Simulation summary

HfO2 (Pca21), C on O's site next to F on O's site, in its lowest form at each charge; r²SCAN (remark: unreliable, as a carrier is only weakly bound; not checked against measurements); rate of change of the formation energy with equibiaxial tensile strain in (001), charge -3, Fermi level at the top of the valence band -120 meV/%; formation energy change per unit tensile strain under [100] uniaxial stress, q = -3, E_F at the valence band maximum 28 meV/%
α-aluminum oxide (R-3c, No. 167), chromium substituting for aluminum (Cr_Al), lowest formation energy configuration for each q; DD-r²SCAN (remark: the supercell may bias an open shell's anisotropy; not checked against measurements); rate of change of formation energy with (001) in-plane biaxial tensile strain at charge 0 -92 meV/%; strain derivative of the defect formation energy under uniaxial tension along [100], charge state 0 -33 meV/%